DFT results

We ran r2SCAN meta-GGA on Lu2PI (R-3m, #166) and found that its volume is 25.0 Å3/atom.
We ran r²SCAN+rVV10 on Rb2PtTe2 (Immm) and found that its heat of formation is -0.94 eV/atom.
We ran phonons alone in r²SCAN, at 300 K on SnThSe (P4/nmm, #129) and found that its electron MFP at 300 K from r²SCAN is 20.6 nm.
We ran optB86b-vdW on PbBiTe3 (R3m) and found that its heat of formation is -0.18 eV/atom.
When WO2Br2 (Cc, #9) is calculated with the Wannier-Mott model (on r²SCAN's masses and permittivity), the Wannier-Mott exciton binding energy is 0.212 eV and the Wannier-Mott exciton radius is 6.7 Å.
We ran r2SCAN meta-GGA on CuSrSi (P213, #198) and found that its width of the photon-energy interval showing hyperbolic behaviour is 0.00 eV, its CIELAB chroma is 10, its CIE L* is 76, its CIELAB red–green component is -10, its b* component in CIE L*a*b* color space is 3 and its smallest principal plasma frequency ħω_p is 1.55 eV.
When BeGeN2 (Pmc21) is calculated with an optimally tuned hybrid (PBE-based, with a spin-orbit correction), the offset of the lowest direct gap above the band gap, calculated with the optimally tuned hybrid is 0.00 eV.
When Na2O (Fm-3m) is calculated with rev-vdW-DF2, the ρ_calc is 2.41 g/cm³ and the ΔE vs. competing phases is -363 meV per atom. As measured, it has a density of 2.36 g/cm³.
We ran a fit to the RPA's screening (on r²SCAN's bands) on GaZn2NaTe4 (I-42m, #121) and found that its range-separation parameter μ is 1.12 Å⁻¹.
We ran r²SCAN+rVV10 on SnBaLi2 (Pmmn, #59) and found that its volume is 28.0 Å3/atom.
We ran r²SCAN, for the best-conducting or the mean polarisation on Pd2Li2K (P4/nmm, #129) and found that its E_pl of the lowest plasmon mode (best-conducting or average polarization) is 6.63 eV.
When Ga2Li2KCs3F12 (P-4m2, #115) is calculated with r2SCAN meta-GGA, the volume is 15.2 Å3/atom.
We ran r²SCAN+rVV10 on BeTl2Li4Cl12 (P1, #1) (remark: without LO-TO splitting) and found that its maximum zone-center phonon frequency (no LO-TO splitting) is 520 cm-1.
We ran DFT (PBE) on TlSbSeS (F-43m, #216) and found that its ρ_calc is 6.56 g/cm³, its ΔE vs. competing phases is 29 meV per atom and its E_coh per atom is 2.91 eV/atom.
When Ga4Pt (P4/mmm, #123) is calculated with r2SCAN meta-GGA, the volume is 19.0 Å3/atom.
When Sr(OH)2·H2O (Pmc21) is calculated with r2SCAN meta-GGA, the calculated energy gap is 5.06 eV.
We ran PBEsol, at 300 K with vibrations on Ag3CuMg5Dy (P4mm, #99) and found that its PBEsol volume at 300 K including vibrational effects is 19.52 Å3/atom.
We ran DFT (PBEsol) on CuS (R3m, #160) and found that its heat of formation is -0.23 eV/atom. When CuS (hexagonal, P63/mmc) is measured, the formation enthalpy is -53 kJ/mol, or -0.275 eV/atom.
When BaGaGeH (P3m1) is calculated with r²SCAN+rVV10, the ρ_calc is 5.55 g/cm³, the ΔE vs. competing phases is 31 meV per atom and the E_coh per atom is 3.52 eV/atom.
We ran r2SCAN meta-GGA on Rh2Ni3La (Cmmm, #65) and found that its heat of formation is -0.33 eV/atom.
We ran r²SCAN+rVV10 on I3Cl (Pmmn, #59) and found that its total magnetic moment per atom is 0.00 μB/atom.
We ran HSE06 hybrid DFT on ThCaN2 (I41/amd, #141) and found that its volume is 16.6 Å3/atom.
We ran HSE06 hybrid DFT on monoclinic Ga2S3 and found that its calculated minimum direct band gap is 2.95 eV. Experimentally, it has a band gap of 2.8 eV.
We ran r2SCAN meta-GGA on PtSrBa (F-43m, #216) and found that its photon-energy span of the optically clear window above the lowest-lying plasmon mode is 0.00 eV, its width of the photon-energy interval showing hyperbolic behaviour is 0.00 eV, its CIELAB chroma is 58, its CIE L* is 80, its CIELAB red–green component is -2 and its b* component in CIE L*a*b* color space is 58.